Computed values

tetragonal EuCo₂As₂ (I4/mmm); r2SCAN; atomic volume: 17 A^3/atom
tetragonal LiTaN₂ (I4₁/amd); r2SCAN; atomic volume: 10 A^3/atom
Mg3Pd5 (Pbam); r2SCAN; atomic volume: 15 A^3/atom
monoclinic TlGaSi₃As₄ (C2/m); r2SCAN+rVV10; atomic volume: 25 A^3/atom
hexagonal Mo₅Si₂N₈ (P-6m2); r2SCAN; atomic volume: 11 A^3/atom
cubic Pt₂CuAl (Fm-3m); r2SCAN; atomic volume: 14 A^3/atom
La₂Sn₂O₇ pyrochlore; r2SCAN; atomic volume: 14 A^3/atom
orthorhombic Nb₈P₈HS₈ (Cmmm), treated as non-magnetic; r2SCAN; atomic volume: 16 A^3/atom